{"compound": "Mo2C", "space_group": "P-31m", "system": "Fe substituting for Mo, 1 in 18", "method": "PBEsol", "density of states within about 0.4 eV of the Fermi level [states/eV per atom]": 0.652, "spin polarisation near the Fermi level [%]": -4.14, "net spin moment of the cell [μB]": 1.805, "largest spin moment on one atom [μB]": 1.673}
{"compound": "SrAu2Zn2", "space_group": "Cmme, no. 67", "system": "Ga_{Zn} (4-fold site), 1 in every 12 substituted", "method": "SG4", "density of states within about 0.4 eV of the Fermi level [states/eV per atom]": 0.433}
{"compound": "HfZrNbN3", "space_group": "P-6m2, no. 187", "method": "MS-B86bl", "density of states within about 0.4 eV of the Fermi level [states/eV per atom]": 0.240}
{"compound": "BaAgGaGe2", "space_group": "I-4m2", "system": "Zn substituting for Ga, 1 in 5", "method": "r2SCAN", "density of states within about 0.4 eV of the Fermi level [states/eV per atom]": 0.250}
{"compound": "Rh2ZnIn5", "space_group": "P4_2/m, no. 84", "method": "HSE03", "density of states within about 0.4 eV of the Fermi level [states/eV per atom]": 0.284}
{"compound": "Ni3Ti-type TiPt3", "system": "Ge_{Ti} (site 2 of 2), 1 in every 12 substituted", "method": "optB88-vdW", "density of states within about 0.4 eV of the Fermi level [states/eV per atom]": 0.540}
{"compound": "Ta4N5", "space_group": "I4/m", "system": "Se substituting for N (5-fold site), 1 in 20", "method": "PBEsol", "density of states within about 0.4 eV of the Fermi level [states/eV per atom]": 0.218}
{"compound": "MgY4Ag5", "space_group": "P4/mmm, no. 123", "system": "V_{Ag} (q = 0) (site 3 of 3), calculated in a cell of 40 atoms", "method": "r2SCAN", "density of states within about 0.4 eV of the Fermi level [states/eV per atom]": 0.675}
{"compound": "SrCa6Mg2", "space_group": "P4/mmm, no. 123", "system": "V_{Ca} (q = 0) (site 2 of 3), calculated in a cell of 36 atoms", "method": "HSE06", "density of states within about 0.4 eV of the Fermi level [states/eV per atom]": 0.872}
{"compound": "PuAl3", "space_group": "Pm-3m, no. 221", "system": "V_{Pu} (q = 0), calculated in a cell of 32 atoms", "method": "LDA", "density of states within about 0.4 eV of the Fermi level [states/eV per atom]": 1.038, "spin polarisation near the Fermi level [%]": -6.95, "net spin moment of the cell [μB]": 4.033, "largest spin moment on one atom [μB]": 4.806}
{"compound": "AuCu4MgZn3", "space_group": "Fmm2, no. 42", "method": "HSE06", "density of states within about 0.4 eV of the Fermi level [states/eV per atom]": 0.229, "energy of mixing from AuCu4Zn4 and AuCu4Mg4 in the I4/mmm structure [meV/atom]": -9.000}
{"compound": "NaCl-type scandium phosphide", "method": "r2SCAN", "density of states within about 0.4 eV of the Fermi level [states/eV per atom]": 0.107}
{"compound": "HfSe4", "space_group": "P4/mcc, no. 124", "method": "optB88-vdW", "density of states within about 0.4 eV of the Fermi level [states/eV per atom]": 0.151}
{"compound": "Zr3Ta5C8", "space_group": "C2/m, no. 12", "system": "V_{Ta} (q = 0) (site 3 of 3), calculated in a cell of 48 atoms", "method": "r2SCAN+SOC", "density of states within about 0.4 eV of the Fermi level [states/eV per atom]": 0.259}
{"compound": "Mg2Co2Ge", "space_group": "C2/m, no. 12", "system": "As_{Ge}, 1 in every 6 substituted", "method": "PBEsol", "density of states within about 0.4 eV of the Fermi level [states/eV per atom]": 0.676}
{"compound": "Zr5Ga3", "space_group": "P63/mcm", "system": "Al substituting for Ga, 8.33% Al", "method": "HSE06", "density of states within about 0.4 eV of the Fermi level [states/eV per atom]": 0.649}
{"compound": "ScHfPt4In2", "space_group": "P-6m2, no. 187", "system": "W_{Hf}, 1 in every 4 substituted", "method": "r2SCAN-L", "density of states within about 0.4 eV of the Fermi level [states/eV per atom]": 0.499}
{"compound": "Ca2Rh3As", "space_group": "R-3m, no. 166", "system": "Au_{Rh}, 1 in every 12 substituted", "method": "r2SCAN+SOC", "density of states within about 0.4 eV of the Fermi level [states/eV per atom]": 0.478}
{"compound": "Sn3Si3CGe5", "space_group": "Cm, no. 8", "system": "V_{Sn} (q = 0) (next to 1 C), calculated in a cell of 36 atoms", "method": "PBEsol", "density of states within about 0.4 eV of the Fermi level [states/eV per atom]": 0.213}
{"compound": "URuGa", "space_group": "P31m, no. 157", "system": "V_{Ga} (q = 0), calculated in a cell of 27 atoms", "method": "PBEsol", "density of states within about 0.4 eV of the Fermi level [states/eV per atom]": 1.841, "spin polarisation near the Fermi level [%]": 28.96, "largest spin moment on one atom [μB]": 1.063}
{"compound": "La2Cu2O5", "space_group": "Pbam", "system": "Pb substituting for Cu, 1 in 8", "method": "r2SCAN", "density of states within about 0.4 eV of the Fermi level [states/eV per atom]": 0.215}
{"compound": "Co2HfSi2", "space_group": "I4/mmm, no. 139", "method": "r2SCAN+rVV10", "density of states within about 0.4 eV of the Fermi level [states/eV per atom]": 0.465}
{"compound": "TiVS4", "space_group": "I4_1md, no. 109", "method": "MS-PBEl", "density of states within about 0.4 eV of the Fermi level [states/eV per atom]": 0.594}
{"compound": "Sr2Pt4Ga3Sb", "space_group": "P-4m2, no. 115", "method": "PBEsol", "density of states within about 0.4 eV of the Fermi level [states/eV per atom]": 0.425}
{"compound": "EuAgP", "space_group": "P6_3/mmc, no. 194", "system": "N_{i} (q = 0), calculated in a cell of 24 atoms", "method": "HSE06", "remark": "doubtful", "density of states within about 0.4 eV of the Fermi level [states/eV per atom]": 0.161}
{"compound": "L12-ordered Au3Cu", "system": "Pd_{Cu}, 25% Pd doping", "method": "r2SCAN", "density of states within about 0.4 eV of the Fermi level [states/eV per atom]": 0.292}
{"compound": "La4AsTe3", "space_group": "Cmmm, no. 65", "system": "Br_{Te} (site 2 of 2), 1 in every 12 substituted", "method": "HSE12", "density of states within about 0.4 eV of the Fermi level [states/eV per atom]": 0.394}
{"compound": "HfZrCGe", "space_group": "P-6m2, no. 187", "system": "V_{Zr} (q = 0), calculated in a cell of 32 atoms", "method": "HSE06", "density of states within about 0.4 eV of the Fermi level [states/eV per atom]": 0.247}
{"compound": "La4PdSeO2", "space_group": "P2/m", "method": "PBEsol", "density of states within about 0.4 eV of the Fermi level [states/eV per atom]": 0.561}
{"compound": "Heusler MnFe2Al", "space_group": "Fm-3m", "method": "LDA", "remark": "not the ground state", "density of states within about 0.4 eV of the Fermi level [states/eV per atom]": 1.017, "spin polarisation near the Fermi level [%]": 67.61, "largest spin moment on one atom [μB]": 2.017}
{"compound": "Ti2SiAs3", "space_group": "P-4m2, no. 115", "system": "As_{Si} (q = 0), calculated in a cell of 48 atoms", "method": "HSE06", "density of states within about 0.4 eV of the Fermi level [states/eV per atom]": 0.268}
{"compound": "GaGeSb", "space_group": "R-3m, no. 166", "method": "HSE06", "density of states within about 0.4 eV of the Fermi level [states/eV per atom]": 0.056}